Computed values

| Crystal | Symmetry | Theory | Remark | Electron band mass [m_0] |
|---|---|---|---|---|
| In2Al2P3Sb | Amm2 | DFT-PBEsol | - | 0.12 |
| Tl2O6BrCl | R3m | DFT-PBEsol | - | 0.85 |
| LiTiRhSn | F-43m | DFT (r2SCAN) | - | 0.91 |
| Ba4SbBiO | I4mm | DFT (r2SCAN) | - | 0.23 |
| LaGaF6 | R-3 | DFT-PBEsol | - | 0.81 |
| HfGeO4 | Cmmm | DFT-PBEsol | - | 0.34 |
| Cu2Ga2STe3 | C2 | N12 | - | 0.08 |
| Li4Zn4AsP3 | Cm | vdW-DF2 | - | 0.06 |
| ZnSc2GeN4 | I-4 | DFT-PBEsol | - | 1.23 |
| Ge3Si4C7 | R3m | HSE12s+SOC | - | 0.43 |
| AuSbF6 | R-3 | hybrid DFT (HSE06) | - | 0.60 |
| Ag2In2Zr2TeSe5 | Pm | AM05 | - | 0.86 |
| LiAlS2 | R-3m | hybrid DFT (HSE06) | - | 0.50 |
| NaLiTa2S4 | P-3m1 | mBEEF | - | 0.56 |
| PdSiS4 | C2/m | r2SCAN+D3(BJ) | doubtful | 0.41 |
| Cd3HgZnSTe4 | Cm | DFT (r2SCAN) | - | 0.08 |